{"compound": "Zr2CS MAX phase (11-20) surface", "space_group": "P63/mmc", "system": "8.5 Å thick film", "method": "DFT (LDA)", "vacuum work function [eV]": 3.31}
{"compound": "tetragonal Ba2Pb2Hf3ZrO12", "space_group": "P-4m2", "method": "DFT (r2SCAN)", "volume per atom [Å3/atom]": 14.4}
{"compound": "tetragonal MnCo2Ga4", "space_group": "P4/mmm", "system": "neutral B(i) center, 28-site supercell", "method": "DFT (r2SCAN)", "displacement d_max of the most displaced host atom [angstrom]": 0.869}
{"compound": "cinnabar (HgS)", "space_group": "P3221", "system": "Sn substituting for S, 1 in 12", "method": "MACE-MPA-0 (machine-learned potential)", "remark": "doubtful: it includes the strain energy of another functional's geometry", "substitution energy [eV]": 0.88}
{"compound": "monoclinic RbGeF2Cl", "space_group": "P21/m", "system": "Br(Cl) center, site fraction 1/6", "method": "hybrid DFT (HSE06)", "theoretical largest spacing between adjacent energy levels near the Fermi level [eV]": 4.708, "theoretical energy separation between the highest filled and lowest empty states [eV]": 4.708}
{"compound": "Ca3Pt6PdB2", "space_group": "C2/m", "method": "DFT (r2SCAN)", "electronic density of states near the Fermi level (within about 0.4 eV) [states/eV per atom]": 0.245}
{"compound": "orthorhombic Zn4As2Se", "space_group": "Cmcm", "system": "Bi(As) center (6-fold site), site fraction 1/8", "method": "DFT (PBEsol)", "substitution energy [eV]": 1.02}
{"compound": "La2Zr3Zn2", "space_group": "R3m", "method": "DFT (PBEsol)", "electronic density of states near the Fermi level (within about 0.2 eV) [states/eV per atom]": 0.793, "isotropic shear modulus μ (Hill approximation) [GPa]": 30.18, "aggregate Young's modulus Y (VRH) [GPa]": 78.62, "c11 [GPa]": 128.1, "c12 [GPa]": 57.77, "c13 [GPa]": 33.21}
{"compound": "ZrCoZn", "space_group": "P-62m", "method": "MACE-MPA-0 (machine-learned potential)", "volume per atom [Å3/atom]": 15.6}
{"compound": "KNa2VSe4", "system": "(100)-oriented film, ≈11-Å-thick layer with the outermost Se substituted by Te, indices in the ordered crystal's lattice basis", "method": "DFT (LDA)", "theoretical electronic band gap [eV]": 0.58}
{"compound": "orthorhombic GeTiO4", "space_group": "Pmmm", "method": "DFT (PBEsol)", "volume per atom [Å3/atom]": 10.0}
{"compound": "monoclinic BaTa2O6", "space_group": "C2/m", "system": "W(Ta) center, site fraction 1/12", "method": "DD-RSH-CAM", "remark": "doubtful", "theoretical largest spacing between adjacent energy levels near the Fermi level [eV]": 3.888, "experiment": "undoped BaTa2O6 (orthorhombic): band gap = 4.1 eV"}
{"compound": "TaPd2", "space_group": "Immm", "system": "Au substituting for Pd, 1 in 18", "method": "OFR2", "remark": "doubtful: it includes the strain energy of another functional's geometry", "substitution energy [eV]": 0.33}
{"compound": "monoclinic Sn5Ge2Si5", "space_group": "Pm", "system": "Bi(Sn) center (next to 1 Ge and 3 Sn), site fraction 1/10", "method": "DFT (r2SCAN)", "length of lattice vector a [angstrom]": 7.352, "b-axis length [angstrom]": 4.210, "lattice parameter c [angstrom]": 10.37, "⟨d⟩ from the doped site to its 4 NNs [angstrom]": 2.821, "lattice volume change on a per-atom basis [%]": 1.105}
{"compound": "tetragonal Ti2C", "space_group": "I41/amd", "system": "Li(Ti) center, site fraction 1/16", "method": "PET-MAD-S 1.6 (machine-learned potential)", "substitution energy [eV]": 2.44}
{"compound": "hexagonal MgYCu", "space_group": "P-62m", "method": "OFR2", "volume per atom [Å3/atom]": 20.7}
{"compound": "hexagonal Ca3FeN3", "space_group": "P63/m", "system": "neutral Ca(i) center, vs. pure elements, 28 atoms/cell", "method": "DFT (PBEsol)", "E_f [eV]": 1.63}
{"compound": "rhombohedral PdNiF6 (10-10) surface", "space_group": "R-3", "system": "7.1 Å thick film", "method": "r2SCAN+rVV10", "remark": "doubtful: it includes the strain energy of another functional's geometry", "surface energy γ [J/m^2]": 1.33}
{"compound": "rhombohedral Au2SnSb2", "space_group": "R-3m", "system": "neutral V(Au) center, 35-site supercell", "method": "DFT (r2SCAN)", "electronic density of states near the Fermi level (within about 0.4 eV) [states/eV per atom]": 0.455}
{"compound": "cubic Y6PbGeC2", "space_group": "Fm-3m", "method": "hybrid DFT (HSE06)", "remark": "doubtful: it includes the strain energy of another functional's geometry", "mixing energy relative to Y3GeC and Y3PbC in the Pm-3m structure [meV/atom]": 5.805}
{"compound": "TbIr2Si2", "space_group": "P4/nmm", "method": "DFT (r2SCAN)", "net spin moment [μB/atom]": 1.23}
{"compound": "triclinic MnSnF6", "space_group": "P-1", "method": "LDA+U", "theoretical largest spacing between adjacent energy levels near the Fermi level [eV]": 2.647, "theoretical energy separation between the highest filled and lowest empty states [eV]": 2.647}
{"compound": "monoclinic HgPtCl6", "space_group": "C2/m", "system": "atomically thin sheet, 1-layer slab", "method": "HISS", "theoretical electronic band gap [eV]": 3.13}
{"compound": "tetragonal NdSeF (100) surface", "space_group": "P4/nmm", "system": "8.0 Å thick film", "method": "DFT (PBEsol)", "conduction band minimum below the vacuum level [eV]": 4.79}